First-principles data

SrBi2O4 [C2/m], point defect Na_Bi (site 2 of 2), 1 out of 8 | r2SCAN+rVV10 | calculated widest gap near the Fermi level 1.722 eV
NaAcPb2S4 [I4/mmm], (100)-oriented surface, d_slab = 5.9 Å | DFT-PBEsol | electron affinity 2.5 eV
wolframite InNbO4, point defect Na_In, 1 out of 4 | DFT-PBEsol | net spin moment of the cell 2 μB | largest spin moment on one atom 0.225 μB
CaRuB [P4/nmm], (100)-oriented surface, d_slab = 9.9 Å | DFT-r2SCAN | density of states within about 0.2 eV of the Fermi level 0.525 states/eV per atom
MoVS4 [C2/m] | rev-vdW-DF2 | formation energy -1.0 eV per atom
Mn2Ag2AsS6 [C2/m], (110)-oriented surface, d_slab = 5.1 Å | DFT-r2SCAN (remark: not the ground state) | work function 5.5 eV
D019 Fe3Ge, point defect Ni_Fe, 16.7% Ni-doped | DFT (LDA) | density of states within about 0.4 eV of the Fermi level 1.014 states/eV per atom | spin polarisation near the Fermi level -34.35 % | net spin moment of the cell 10.49 μB | largest spin moment on one atom 2.128 μB
TiNb2Ru3 [P4/mmm], point defect Mn_Ti, 1 out of 4 | DFT-r2SCAN | lattice constant a 3.103 Å | lattice constant c 9.522 Å | mean distance from the doped site to its 8 nearest neighbours 2.694 Å | change in volume per atom -0.048 %
MgPb3S4 [R-3m] | DFT-r2SCAN | hole mass (harmonic mean over directions) 0.213 m_e
CdMg4ZnO6 [Cm], neutral point defect Vac_O (next to 1 Cd and 3 Mg), simulation box of 36 atoms | DFT-r2SCAN | mean outward shift of the defect site's first shell of neighbours -0.050 Å | largest shift of a host atom 0.494 Å
ordered Mg0.25Zn0.75S [Cm], point defect Hg_Zn (site 1 of 3), 1 out of 12 | r2SCAN+D4 | substitution energy 1.6 eV
ScAg4 [I4/m], (110)-oriented surface, d_slab = 9.2 Å | DFT-PBEsol | surface energy 1.5 J/m²
Pd4Cu3InSn [Cm] | PET-MAD-S 1.6 (machine-learned potential) | shear modulus (Hill average) 32.14 GPa | Young's modulus (Hill average) 88.88 GPa | highest zone-centre vibration of the computed cell 196.2 cm⁻¹ | energy of mixing from Pd4Cu3Sn2 and Pd4Cu3In2 in the C2/m structure -1.380 meV/atom | Poisson's ratio (Hill average) 0.383 | longitudinal speed of sound in a polycrystal 4.016 km/s
Co4Si5 [P21/m], Mn substituting for Co (site 2 of 4), 1 in 16 | DFT-PBEsol | density of states within about 0.4 eV of the Fermi level 0.451 states/eV per atom | spin polarisation near the Fermi level -4.90 % | net spin moment of the cell 0.996 μB | largest spin moment on one atom 0.892 μB
Sr2CaIn2As4 [P-1], neutral point defect O_i, 36-atom supercell, elemental reference states | DFT-PBEsol | formation energy -2.1 eV
Ti2TaRu6Al3 [P-3m1], neutral point defect Vac_Ru (next to 4 Al and 4 Ti), 36-atom supercell, elemental reference states | r2SCAN+SOC | formation energy 2.6 eV
Pb3Sn3Te5Se [C2/m] | DFT-PBEsol | mean distance from Te to its 6 nearest neighbours 3.177 Å | mean distance from Se to its 6 nearest neighbours 3.059 Å
SrIr2CuGa4 [R-3m] | DFT-PBEsol | formation energy -0.4 eV per atom
CdSbP [C2] | MS0 (remark: doubtful) | electron effective mass 0.21 electron masses
K2H2FeOF5 [C2/c], point defect Cs_K, 1 out of 8 | TM | net spin moment of the cell 20 μB | largest spin moment on one atom 4.173 μB
ordered Cu4Si0.5Ge0.5 [P4/m] | WC | formation energy 0.0 eV per atom
ZrTeS4, point defect Se_S (next to 2 Te and 1 Zr) in a sheet, 1 out of 48 | DFT (LDA) (remark: doubtful: the cells may differ in a second way, such as a distortion that only some of them made, so their differences needn't come from the stated change) | electron affinity 5.1 eV
Sr3Ru4Sn4 [I-42m], neutral point defect Vac_Ru, simulation box of 33 atoms | DFT-HSE06 | density of states within about 0.4 eV of the Fermi level 0.474 states/eV per atom
Rb2MgZn2Se4 [C2/m], (010) surface, 8.0 Å film | r2SCAN+rVV10 | electron affinity 2.7 eV
Au2GaSn2 [Cmc21], (010)-oriented surface, d_slab = 6.5 Å | DFT (LDA) (remark: doubtful: it includes the strain energy of another functional's geometry) | surface energy 0.7 J/m²
SrIrSi [P4/nmm], (100)-oriented surface, d_slab = 10.2 Å | HSEsol (remark: doubtful) | density of states within about 0.2 eV of the Fermi level 0.537 states/eV per atom
Sr5InAl8 [R-3m], neutral point defect In_Sr (18-fold site), simulation box of 28 atoms | EV93 | density of states within about 0.4 eV of the Fermi level 0.442 states/eV per atom
PdAuNiSn2 [P3m1] | DFT-r2SCAN | density of states within about 0.2 eV of the Fermi level 0.376 states/eV per atom
ordered MoSe0.5S1.5 [Pm], 2D sheet, 2-layer stack | r2SCAN+D3(BJ) (remark: doubtful) | electron affinity 4.8 eV
Nb6WIr [Amm2], point defect Sn_Nb (site 1 of 4), 1 out of 24 | vdW-DF-cx | density of states within about 0.4 eV of the Fermi level 0.687 states/eV per atom
HgMnO3 [R-3], neutral O vacancy, 40-atom cell | PBEsol+DMFT | largest lasting moment of a d shell in the paramagnet 3.085 μB | largest instantaneous moment of a d shell 3.291 μB
Cu2ZnI4 [I-42m], neutral point defect Vac_I, simulation box of 35 atoms | DFT-PBEsol | net spin moment of the cell 1 μB | largest spin moment on one atom 0.317 μB